With r²SCAN, we obtain for Sn on the Ga site (Sn_Ga) in orthorhombic Mg₃Ga in Pmmn, #59 (site fraction 1/8) a unit-cell parameter a of 4.836 Å, a unit cell dimension b of 6.097 Å, a c-axis length of 5.549 Å, a mean distance between the dopant and its 12 nearest neighbours of 3.117 Å and a change in cell volume per atom of 1.664 %.

With PBEsol, we obtain for NiSe2O5 in C2/c a largest local magnetic moment (spin contribution) of 1.549 μ_B.

Calculations on rhombohedral LiBa₃SrBi₃O₁₂ in R3̄m, #166 with mBJ yield a harmonic mean of the directional hole effective masses of 1.414 m_0.

Calculations on Ti on the Zr site (Ti_Zr) (next to 6 Al, 7 Au and 1 Ni) in trigonal Zr₂NiAu₃Al₂ in P3m1, #156 (12.5% Ti doping) with LDA yield a DOS within ~0.4 eV of EF of 0.511 states/eV per atom.

With PBEsol, we obtain for BaNiRuGe2 in I-4m2 an elastic stiffness constant C33 of 69.36 GPa, an elastic stiffness constant C44 of 52.36 GPa, a Voigt-Reuss-Hill Poisson ratio ν_VRH of 0.260, a polycrystalline longitudinal elastic wave velocity vl of 4.139 km s⁻¹, a polycrystalline transverse sound velocity of 2.357 km s⁻¹ and a Debye temperature ΘD from the average sound velocity of 287.6 K.

Calculations on Mo on the W site (Mo_W) in cubic WCrMn₄ in F4̄3m, #216 (site fraction 1/4) with HSE06 yield a substitution energy E_sub of 0.09 eV.

Calculations on the (110) surface of Hf3Zr6N in Cmc21 (8.3 Å film) with optB88-vdW yield a DOS within ~0.2 eV of EF of 1.131 states/eV per atom.

With PBEsol, we obtain for monoclinic CeRuSn in C2/m, #12 an atomic volume of 22.1 A^3/atom.

With HSE06, we obtain for the (100) facet of tetragonal BaMgAgGe₂ in I4̄m2, #119 (6.8 Å thin film) a DOS within ~0.2 eV of EF of 0.388 states/eV per atom.

Calculations on a neutral O interstitial (Oᵢ) in tetragonal Sn₃GeSi₂ in I4̄m2, #119 (vs. pure elements, 30 atoms/cell) with SCAN+rVV10 (remark: doubtful: it includes the strain energy of another functional's geometry) yield a defect formation enthalpy ΔHf of -2.49 eV.

With HSEsol, we obtain for a (11-20) film of Sc₂InS (≈9-Å-thick layer with the outermost S substituted by Te, indices in the ordered crystal's lattice basis) a DOS within ~0.2 eV of EF of 0.516 states/eV per atom.

With r2SCAN+D3(BJ), we obtain for monoclinic Ga₃SeS₂ in Cm, #8 an avg. interlayer spacing of 7.854 Å.